Simulation summary

InGaZnO₄ (amorphous, low density, 5.24 g/cm³), O atom (neighbours Zn at 1.81 Å (which has 3 O), Ga at 1.84 Å (4 O), In at 2.07 Å (4 O); 2.31 Å from the defect) at an O vacancy (charge +2; the missing O was bonded to 2 In and 2 Zn; nearest metals In at 2.4 Å, Zn at 2.4 Å, Zn at 2.5 Å, In at 2.7 Å and Ga at 3.4 Å) by r2SCAN meta-GGA (remark: not checked against measurements; a learned potential made the glass; without the cell's charged background, about 0.2 eV higher per unit of positive charge; with the core hole its sign may differ) -> O 1s BE shift (initial state only) vs. mean O BE of the defect-free film 0.75 eV, initial-state contribution to the O 1s binding energy shift, referenced to the same atom with no defect present 0.88 eV